First-principles data

Task: estimate the r2SCAN meta-GGA result for Ruddlesden–Popper Cd2Cl7Cs3.
Answer: volume per atom 31.8 A^3/atom

Task: estimate the r2SCAN meta-GGA result for a (112) slab of DyMgSi (No. 62).
Answer: work function φ 3.64 eV

Q: What does HSE06 hybrid DFT give for Er2LiNS2 (No. 164) (remark: 4f levels left out)?
A: The calculated E_g^dir is 2.75 eV.

Q: What does HSE06 hybrid DFT give for Ba2MgO6Se (No. 225)?
A: The calculated E_g^dir is 2.71 eV.